electron-attachment-induced fragmentation of vapor-phase RuI(CO)3 into Ru(CO)3⁻ and neutral I by CCSD(T)//ωB97X-D3(BJ) (remark: not checked against measurements) => thermodynamic energy threshold E_thr at 0 K 0.62 eV
gas-phase ion-pair formation e⁻ + HfCl(OMe) → HfCl⁺ + OCH3⁻ + e⁻ by r2SCAN-D4//ωB97X-D3(BJ) (remark: not checked against measurements; the spin-orbit correction may lower a closed shell slightly too much) => thermodynamic energy threshold E_thr at 0 K 10.72 eV
gas-phase dissociative ionization e⁻ + imidazole → C3H3N2 (SMILES C1=CN=C[N]1) + H⁺ + 2 e⁻ by CCSD(T)//ωB97X-D3(BJ) => thermodynamic energy threshold E_thr at 0 K 17.67 eV
gas-phase electron-impact dissociative ionization HfS + e⁻ → S⁺ + Hf + 2e⁻ by r2SCAN-D4//ωB97X-D3(BJ) (remark: not checked against measurements; includes a large, rough spin-orbit shift; an atom's spin-orbit lowering may be too small) => thermodynamic energy threshold E_thr at 0 K 16.22 eV
gas-phase dissociative electron attachment e⁻ + FeCp → Fe + Cp⁻ by PBE0-D3(BJ)//ωB97X-D3(BJ) (remark: not checked against measurements; a ground state's spin is unsure) => thermodynamic energy threshold E_thr at 0 K 0.95 eV
gas-phase ion-pair formation e⁻ + Al(iPr)Cl2 → Al(iPr)Cl⁺ + Cl⁻ + e⁻ by ωB97M-V//ωB97X-D3(BJ) (remark: not checked against measurements) => thermodynamic energy threshold E_thr at 0 K 8.20 eV
gas-phase dissociative ionization e⁻ + MoO2(Me-amd) → MoO(Me-amd)⁺ + O + 2 e⁻, Me-amd: N,N'-dimethylacetamidinato by PBE0-D3(BJ)//ωB97X-D3(BJ) (remark: not checked against measurements) => thermodynamic energy threshold E_thr at 0 K 13.08 eV
gas-phase ion-pair formation e⁻ + W(CO)(NH3) → W(NH3)⁻ (as loosely held pieces) + CO⁺ + e⁻ by B2GP-PLYP-D3(BJ)//ωB97X-D3(BJ) (remark: not checked against measurements) => thermodynamic energy threshold E_thr at 0 K 15.62 eV
the gas-phase dissociative ionization e⁻ + EtCOOH → C2H5⁺ + HOCO + 2 e⁻, parent molecule: propionic acid by B2GP-PLYP-D3(BJ)//ωB97X-D3(BJ) (remark: this method's mean absolute error is over its lab check's limit) => thermodynamic energy threshold E_thr at 0 K 12.01 eV
gas-phase ion-pair formation e⁻ + MgH(NMe2) → MgH⁺ + NMe2⁻ + e⁻ by ωB97M-V//ωB97X-D3(BJ) (remark: not checked against measurements) => thermodynamic energy threshold E_thr at 0 K 9.34 eV
gas-phase ion-pair formation e⁻ + BMe2(NHMe) → BMe2⁺ + NHMe⁻ + e⁻ by ωB97M-V//ωB97X-D3(BJ) (remark: not checked against measurements) => thermodynamic energy threshold E_thr at 0 K 11.10 eV
gas-phase dissociative ionization e⁻ + GeMeI → GeI + CH3⁺ + 2 e⁻ by r2SCAN-D4//ωB97X-D3(BJ) (remark: not checked against measurements) => thermodynamic energy threshold E_thr at 0 K 12.57 eV
gas-phase dissociative electron attachment e⁻ + InCl3(NMe3) → InCl3⁻ + NMe3 by PBE0-D3(BJ)//ωB97X-D3(BJ) (remark: not checked against measurements) => thermodynamic energy threshold E_thr at 0 K -0.92 eV
dipolar dissociation (DD) channel e⁻ + WO3 → O⁻ + [WO2]⁺ + e⁻ (gas phase) by r2SCAN-D4//ωB97X-D3(BJ) (remark: not checked against measurements) => thermodynamic energy threshold E_thr at 0 K 13.57 eV
e + SiCl2(NH2)2 → NH2 + SiCl2(NH2)+ + 2e (dissociative ionization, gas phase) by CCSD(T)//ωB97X-D3(BJ) (remark: not checked against measurements) => thermodynamic energy threshold E_thr at 0 K 11.75 eV
gas-phase dissociative ionization e⁻ + Sn(SiMe3)Cl3 → SnCl3 + SiMe3⁺ + 2 e⁻ by r2SCAN-D4//ωB97X-D3(BJ) (remark: not checked against measurements) => thermodynamic energy threshold E_thr at 0 K 9.18 eV
gas-phase dissociative ionization e⁻ + TeH(SiMe3) → Te(SiMe3) + H⁺ + 2 e⁻ by ωB97M-V//ωB97X-D3(BJ) (remark: not checked against measurements) => thermodynamic energy threshold E_thr at 0 K 16.16 eV
the gas-phase dissociative electron attachment e⁻ + InH3 → InH2 + H⁻ by r2SCAN-D4//ωB97X-D3(BJ) (remark: not checked against measurements) => thermodynamic energy threshold E_thr at 0 K 2.25 eV
dipolar dissociation (DD) channel e⁻ + CHF2CF2CHF2 → F⁻ + [CHF2CFCHF2]⁺ + e⁻ (gas phase), parent molecule: 1,1,2,2,3,3-hexafluoropropane by PBE0-D3(BJ)//ωB97X-D3(BJ) (remark: not checked against measurements) => thermodynamic energy threshold E_thr at 0 K 11.05 eV
gas-phase dissociative electron attachment e⁻ + Si(vinyl)Cl2 → Si(vinyl)Cl + Cl⁻ by r2SCAN-D4//ωB97X-D3(BJ) (remark: not checked against measurements) => thermodynamic energy threshold E_thr at 0 K -0.02 eV
CH2I⁺ formation from gas-phase CH3I (e⁻ + CH3I → CH2I⁺ + H + 2e⁻) by r2SCAN-D4//ωB97X-D3(BJ) => thermodynamic energy threshold E_thr at 0 K 12.60 eV
the gas-phase dissociative electron attachment e⁻ + Sb(SiMe3)3 → Sb(SiMe3)2 + SiMe3⁻ by PBE0-D3(BJ)//ωB97X-D3(BJ) (remark: not checked against measurements) => thermodynamic energy threshold E_thr at 0 K 2.02 eV
the gas-phase ion-pair formation e⁻ + In(hmds) → In⁺ + hmds⁻ + e⁻, hmds: bis(trimethylsilyl)amido by B2GP-PLYP-D3(BJ)//ωB97X-D3(BJ) (remark: not checked against measurements) => thermodynamic energy threshold E_thr at 0 K 6.84 eV
gas-phase dissociative electron attachment e⁻ + SnCl3(OtBu) → SnCl3 + OtBu⁻ by B2GP-PLYP-D3(BJ)//ωB97X-D3(BJ) (remark: not checked against measurements) => thermodynamic energy threshold E_thr at 0 K 1.45 eV
gas-phase dissociative electron attachment e⁻ + AlMe2(OH) → AlMe(OH)⁻ + CH3 by ωB97M-V//ωB97X-D3(BJ) (remark: not checked against measurements) => thermodynamic energy threshold E_thr at 0 K 2.52 eV
gas-phase dissociative ionization e⁻ + Hf(NMe2)(OH)2 → Hf(OH)2 + NMe2⁺ + 2 e⁻ by CCSD(T)//ωB97X-D3(BJ) (remark: not checked against measurements; a ground state's spin is unsure; the ion is taken intact, though it has a lower isomer) => thermodynamic energy threshold E_thr at 0 K 12.64 eV
the gas-phase dissociative electron attachment e⁻ + Co(CO)(NO)(CNMe) → Co(NO)(CNMe)⁻ + CO, CNMe: methyl isocyanide by ωB97M-V//ωB97X-D3(BJ) (remark: not checked against measurements; spin-contaminated) => thermodynamic energy threshold E_thr at 0 K 0.21 eV
dissociative electron capture by gaseous VBr4 to give VBr3 + Br⁻ by B2GP-PLYP-D3(BJ)//ωB97X-D3(BJ) (remark: not checked against measurements; an electronic state is unsure) => thermodynamic energy threshold E_thr at 0 K -0.18 eV
gas-phase dissociative ionization e⁻ + tBu-dad → (CH3)3CNCHCHNC(CH2)(CH3)2 + H⁺ + 2 e⁻, parent molecule: 1,4-di-tert-butyl-1,4-diazabutadiene by PBE0-D3(BJ)//ωB97X-D3(BJ) => thermodynamic energy threshold E_thr at 0 K 17.82 eV
dissociative (e,2e) ionization of gas-phase S(OH) to OH⁺ and neutral S by B2GP-PLYP-D3(BJ)//ωB97X-D3(BJ) (remark: not checked against measurements) => thermodynamic energy threshold E_thr at 0 K 16.11 eV
electron-attachment-induced PF3 loss from gas-phase Cr(PF3)3 giving Cr(PF3)2⁻ by PBE0-D3(BJ)//ωB97X-D3(BJ) (remark: not checked against measurements; a ground state's spin is unsure) => thermodynamic energy threshold E_thr at 0 K -0.33 eV
OsF2⁺ formation from gas-phase OsOF2 (e⁻ + OsOF2 → OsF2⁺ + O + 2e⁻) by CCSD(T)//ωB97X-D3(BJ) (remark: not checked against measurements; some of this molecule's thresholds have a large triples correction) => thermodynamic energy threshold E_thr at 0 K 15.43 eV